Simulation summary

crystal, symmetry, experiment, theory, result
monoclinic LiCuAl2S4, "Pc, No. 7", -, r2SCAN meta-GGA, electron DOS mass 0.29 mₑ; density of states effective mass of holes m_dh 7.71 mₑ; minimum interband spacing to the next-higher band over near-edge electron states 0.52 eV; smallest principal value of the conduction-band effective mass tensor 0.25 mₑ; maximum directional electron effective mass 0.34 mₑ; energy of the lowest opposite-spin conduction state above the conduction band minimum 0.00 eV
triclinic Cs3K(TeO3)2, "P-1, No. 2", -, r2SCAN+rVV10, electron DOS mass 4.27 mₑ; density of states effective mass of holes m_dh 5.16 mₑ; minimum interband spacing to the next-higher band over near-edge electron states 0.04 eV; smallest principal value of the conduction-band effective mass tensor 1.90 mₑ; maximum directional electron effective mass 9.65 mₑ; energy of the lowest opposite-spin conduction state above the conduction band minimum 0.00 eV
calcite-type InBO3, R-3c, -, r2SCAN+rVV10, electron DOS mass 0.46 mₑ; density of states effective mass of holes m_dh 6.30 mₑ; minimum interband spacing to the next-higher band over near-edge electron states 3.39 eV; smallest principal value of the conduction-band effective mass tensor 0.39 mₑ; maximum directional electron effective mass 0.64 mₑ; energy of the lowest opposite-spin conduction state above the conduction band minimum 0.00 eV
tetragonal Mg27Cd8SnTe36, "P-4m2, No. 115", -, "r2SCAN, without spin-orbit coupling, at 300 K", electron DOS mass 0.22 mₑ; density of states effective mass of holes m_dh 1.87 mₑ
rhombohedral Li6MgTe4, "R-3m, No. 166", -, r2SCAN+rVV10, electron DOS mass 2.05 mₑ; density of states effective mass of holes m_dh 1.07 mₑ; minimum interband spacing to the next-higher band over near-edge electron states 0.17 eV; smallest principal value of the conduction-band effective mass tensor 0.45 mₑ; maximum directional electron effective mass 2.24 mₑ; energy of the lowest opposite-spin conduction state above the conduction band minimum 0.00 eV
monoclinic Mg5Zn7O12, "Pm, No. 6", -, r2SCAN+rVV10, electron DOS mass 0.29 mₑ; density of states effective mass of holes m_dh 5.99 mₑ; minimum interband spacing to the next-higher band over near-edge electron states 2.31 eV; smallest principal value of the conduction-band effective mass tensor 0.29 mₑ; maximum directional electron effective mass 0.30 mₑ; energy of the lowest opposite-spin conduction state above the conduction band minimum 0.00 eV
Cs2Rb3Na2Ag8V5O20, I222, -, r2SCAN+rVV10, electron DOS mass 1.91 mₑ; density of states effective mass of holes m_dh 2.32 mₑ; minimum interband spacing to the next-higher band over near-edge electron states 0.08 eV; smallest principal value of the conduction-band effective mass tensor 0.90 mₑ; interband spacing to the next-higher band at the electron band edge 0.13 eV; smallest separation ΔE_min to the next band for near-edge hole states 0.16 eV
BeSiN2, P212121, -, "a calculation of effective masses (r2SCAN on HSE06's structure, without spin-orbit coupling)", electron DOS mass 0.92 mₑ; density of states effective mass of holes m_dh 4.19 mₑ; direction-averaged hole mass 2.07 mₑ; minimum interband spacing to the next-higher band over near-edge electron states 0.14 eV; smallest principal value of the conduction-band effective mass tensor 0.45 mₑ; maximum directional electron effective mass 0.80 mₑ
orthorhombic Ca4Sb6O13, "Amm2, No. 38", -, "a calculation of effective masses (r2SCAN on HSE06's structure, without spin-orbit coupling)", electron DOS mass 1.76 mₑ; density of states effective mass of holes m_dh 3.19 mₑ; direction-averaged hole mass 1.85 mₑ; minimum interband spacing to the next-higher band over near-edge electron states 0.61 eV; smallest principal value of the conduction-band effective mass tensor 0.25 mₑ; maximum directional electron effective mass 29.31 mₑ
trigonal Ge3N4 (germanium(IV) nitride), "P31c, No. 159", -, "a calculation of effective masses (r2SCAN on HSE06's structure, without spin-orbit coupling)", electron DOS mass 0.26 mₑ; density of states effective mass of holes m_dh 5.96 mₑ; direction-averaged hole mass 1.48 mₑ; minimum interband spacing to the next-higher band over near-edge electron states 1.54 eV; smallest principal value of the conduction-band effective mass tensor 0.26 mₑ; maximum directional electron effective mass 0.27 mₑ
orthorhombic BaPbS2, "Amm2, No. 38", -, "r2SCAN+rVV10, without spin-orbit coupling, at 300 K", electron DOS mass 1.27 mₑ; density of states effective mass of holes m_dh 0.91 mₑ
EuB2O4, Pccn, -, "r2SCAN, without spin-orbit coupling, at 300 K", electron DOS mass 0.42 mₑ; density of states effective mass of holes m_dh 23.13 mₑ
monoclinic Ga(OH)2F, "P2_1/c, No. 14", -, r2SCAN meta-GGA, electron DOS mass 0.44 mₑ; density of states effective mass of holes m_dh 25.18 mₑ; minimum interband spacing to the next-higher band over near-edge electron states 2.07 eV; smallest principal value of the conduction-band effective mass tensor 0.41 mₑ; maximum directional electron effective mass 0.49 mₑ; energy of the lowest opposite-spin conduction state above the conduction band minimum 0.00 eV
rhombohedral LiZnSnSbO6, "R3, No. 146", -, r2SCAN+rVV10, electron DOS mass 0.30 mₑ; density of states effective mass of holes m_dh 5.68 mₑ; minimum interband spacing to the next-higher band over near-edge electron states 3.52 eV; smallest principal value of the conduction-band effective mass tensor 0.30 mₑ; maximum directional electron effective mass 0.33 mₑ; energy of the lowest opposite-spin conduction state above the conduction band minimum 0.00 eV
α-PbO2-type GeO2, Pbcn, -, r2SCAN+rVV10, electron DOS mass 0.25 mₑ; density of states effective mass of holes m_dh 4.73 mₑ; minimum interband spacing to the next-higher band over near-edge electron states 3.80 eV; smallest principal value of the conduction-band effective mass tensor 0.24 mₑ; maximum directional electron effective mass 0.26 mₑ; energy of the lowest opposite-spin conduction state above the conduction band minimum 0.00 eV
rhombohedral GaVCl3, "R3c, No. 161", -, r2SCAN+rVV10, electron DOS mass 7.48 mₑ; density of states effective mass of holes m_dh 15.98 mₑ; minimum interband spacing to the next-higher band over near-edge electron states 0.00 eV; smallest principal value of the conduction-band effective mass tensor 1.48 mₑ; maximum directional electron effective mass 1.63 mₑ; energy of the lowest opposite-spin conduction state above the conduction band minimum 0.00 eV
rhombohedral K4Bi2Si2O7(CO3)2, "R-3m, No. 166", -, r2SCAN+rVV10, electron DOS mass 1.65 mₑ; density of states effective mass of holes m_dh 3.50 mₑ; minimum interband spacing to the next-higher band over near-edge electron states 0.25 eV; smallest principal value of the conduction-band effective mass tensor 0.79 mₑ; maximum directional electron effective mass 0.92 mₑ; energy of the lowest opposite-spin conduction state above the conduction band minimum 0.00 eV
orthorhombic BeSiO3, "Ibam, No. 72", -, r2SCAN meta-GGA, electron DOS mass 0.51 mₑ; density of states effective mass of holes m_dh 2.34 mₑ; minimum interband spacing to the next-higher band over near-edge electron states 2.61 eV; smallest principal value of the conduction-band effective mass tensor 0.49 mₑ; maximum directional electron effective mass 0.56 mₑ; energy of the lowest opposite-spin conduction state above the conduction band minimum 0.00 eV
B1 magnesia, -, -, r2SCAN+rVV10, electron DOS mass 0.37 mₑ; density of states effective mass of holes m_dh 4.96 mₑ; smallest principal value of the conduction-band effective mass tensor 0.38 mₑ; maximum directional electron effective mass 0.38 mₑ; energy of the lowest opposite-spin conduction state above the conduction band minimum 0.00 eV; smallest separation ΔE_min to the next band for near-edge hole states 0.00 eV
Sr2Ni2ScO4Cl2F, Cmcm, -, r2SCAN+rVV10, electron DOS mass 3.19 mₑ; density of states effective mass of holes m_dh 5.64 mₑ; minimum interband spacing to the next-higher band over near-edge electron states 0.06 eV; smallest principal value of the conduction-band effective mass tensor 2.17 mₑ; energy of the lowest opposite-spin conduction state above the conduction band minimum 0.00 eV; interband spacing to the next-higher band at the electron band edge 0.09 eV
RbGaSe2, C2/c, -, "r2SCAN+rVV10, without spin-orbit coupling, at 300 K", electron DOS mass 3.40 mₑ; density of states effective mass of holes m_dh 1.96 mₑ
monoclinic GeAs2O7, "P2_1/c, No. 14", -, r2SCAN+rVV10, electron DOS mass 0.48 mₑ; density of states effective mass of holes m_dh 11.19 mₑ; minimum interband spacing to the next-higher band over near-edge electron states 0.96 eV; smallest principal value of the conduction-band effective mass tensor 0.43 mₑ; maximum directional electron effective mass 0.53 mₑ; energy of the lowest opposite-spin conduction state above the conduction band minimum 0.00 eV
tetragonal KGaO2 (potassium metagallate), "I-42d, No. 122", -, r2SCAN meta-GGA, electron DOS mass 0.40 mₑ; density of states effective mass of holes m_dh 4.62 mₑ; average hole effective mass (r2SCAN) 4.12 mₑ; minimum interband spacing to the next-higher band over near-edge electron states 3.68 eV; smallest principal value of the conduction-band effective mass tensor 0.39 mₑ; maximum directional electron effective mass 0.41 mₑ
monoclinic GeSi2O6, "C2, No. 5", -, r2SCAN+rVV10, electron DOS mass 0.51 mₑ; density of states effective mass of holes m_dh 10.46 mₑ; minimum interband spacing to the next-higher band over near-edge electron states 3.65 eV; smallest principal value of the conduction-band effective mass tensor 0.49 mₑ; maximum directional electron effective mass 0.57 mₑ; energy of the lowest opposite-spin conduction state above the conduction band minimum 0.00 eV
monoclinic Sn(SO4)F2, "P2_1/c, No. 14", -, r2SCAN+rVV10, electron DOS mass 0.73 mₑ; density of states effective mass of holes m_dh 4.71 mₑ; minimum interband spacing to the next-higher band over near-edge electron states 0.53 eV; smallest principal value of the conduction-band effective mass tensor 0.57 mₑ; maximum directional electron effective mass 0.91 mₑ; energy of the lowest opposite-spin conduction state above the conduction band minimum 0.00 eV
tetragonal Na2SrTeI2, "P4/nmm, No. 129", -, r2SCAN+rVV10, electron DOS mass 0.69 mₑ; density of states effective mass of holes m_dh 1.60 mₑ; minimum interband spacing to the next-higher band over near-edge electron states 0.72 eV; smallest principal value of the conduction-band effective mass tensor 0.26 mₑ; energy of the lowest opposite-spin conduction state above the conduction band minimum 0.00 eV; interband spacing to the next-higher band at the electron band edge 0.73 eV
NiAs-type barium monoxide, -, "BaO (phase not stated): electron mass 0.59 m_e (600 K, Hall mobility)", r2SCAN meta-GGA, electron DOS mass 0.58 mₑ; density of states effective mass of holes m_dh 2.58 mₑ; minimum interband spacing to the next-higher band over near-edge electron states 1.81 eV; smallest principal value of the conduction-band effective mass tensor 0.38 mₑ; maximum directional electron effective mass 0.69 mₑ; energy of the lowest opposite-spin conduction state above the conduction band minimum 0.00 eV
cubic As4S6 (diarsenic trisulfide), "Fd-3m, No. 227", -, "r2SCAN+rVV10, without spin-orbit coupling, at 300 K", electron DOS mass 2.51 mₑ; density of states effective mass of holes m_dh 5.36 mₑ
rhombohedral La6WO12, "R-3, No. 148", -, r2SCAN+rVV10, electron DOS mass 13.44 mₑ; density of states effective mass of holes m_dh 14.42 mₑ; minimum interband spacing to the next-higher band over near-edge electron states 0.06 eV; smallest principal value of the conduction-band effective mass tensor 10.23 mₑ; maximum directional electron effective mass 11.76 mₑ; energy of the lowest opposite-spin conduction state above the conduction band minimum 0.00 eV
cubic Cd4B6O13, "I-43m, No. 217", -, "a calculation of effective masses (r2SCAN on HSE06's structure, without spin-orbit coupling)", electron DOS mass 0.56 mₑ; density of states effective mass of holes m_dh 21.32 mₑ; direction-averaged hole mass 7.40 mₑ; minimum interband spacing to the next-higher band over near-edge electron states 3.78 eV; smallest principal value of the conduction-band effective mass tensor 0.58 mₑ; maximum directional electron effective mass 0.58 mₑ
hexagonal SrO (strontia), "P6_3/mmc, No. 194", "SrO (Fm-3m): electron mass 0.77 m_e (polaron, Hall mobility)", "a calculation of effective masses (r2SCAN on HSE06's structure, without spin-orbit coupling)", electron DOS mass 1.38 mₑ; density of states effective mass of holes m_dh 4.89 mₑ; direction-averaged hole mass 4.36 mₑ; minimum interband spacing to the next-higher band over near-edge electron states 0.00 eV; smallest principal value of the conduction-band effective mass tensor 0.58 mₑ; maximum directional electron effective mass 0.71 mₑ
hexagonal Cd(SH)Cl, "P6_3mc, No. 186", -, r2SCAN+rVV10, electron DOS mass 0.33 mₑ; density of states effective mass of holes m_dh 4.66 mₑ; minimum interband spacing to the next-higher band over near-edge electron states 1.20 eV; smallest principal value of the conduction-band effective mass tensor 0.31 mₑ; maximum directional electron effective mass 0.39 mₑ; energy of the lowest opposite-spin conduction state above the conduction band minimum 0.00 eV